hybrid DFT (HSE06) predicts that the (100) surface of FeCoPtNi in I-4m2 (3.7 Å film) (remark: doubtful: it includes the strain energy of another functional's geometry) has an E<sub>surf</sub> of 1.79 J m-2.

PBEsol+U+SOC gives PrRh2Si2 (100) in #139 (film 6.1 angstroms in thickness) (remark: doubtful: it includes the strain energy of another functional's geometry) an E<sub>surf</sub> of 1.97 J m-2.

r2SCAN+rVV10 gives the (111) surface of L12 VPd<sub>3</sub> (6.6 Å film) an E<sub>surf</sub> of 1.96 J m-2.

DFT (r2SCAN) gives the (100) surface of Ba<sub>2</sub>Sr<sub>2</sub>P<sub>2</sub>O in I4/mmm (12.1 Å film) an E<sub>surf</sub> of 0.85 J m-2.